Simulation summary

Compound & Space group & Case & Theory & Remark & Result \\
\hline
tungsten silicide WSi$_{2}$ & I4/mmm, #139 & freestanding (110) thin film (t = 1.14 nm), 5 atomic layers thick, top surface covered by an ordered oxygen overlayer at 5.6 atoms nm⁻², T = 300 K, current ∥ [1$\bar{1}$0] & RPBE on rescaled r²SCAN geometries & not checked against measurements & Sharvin conductance per unit width 5.49 G₀/nm; area-normalized ballistic conductance 0.371 ×10¹⁵ S/m²; conductance per unit cross section relative to bulk in the ballistic limit 2.79; σ/σ$_{bulk}$ in the constant relaxation time approximation with τ = τ$_{bulk}$ 1.10; ballistic conductance relative to the clean film along the same crystal direction 0.849 \\
Lu-doped m-Hf$_{0.5}$Zr$_{0.5}$O$_{2}$ (P21/c), 6.25 cat% Lu, with 1.56% compensating O vacancies & - & epitaxially strained to the (111) plane of the polar phase at +2% biaxial strain, in its own lowest-energy orientation, single Hf$_{15}$Zr$_{15}$Lu$_{2}$O$_{63}$ SQS & r²SCAN & not checked against measurements & energy relative to the polar orthorhombic Pca2_1 film -10.2 meV per formula unit \\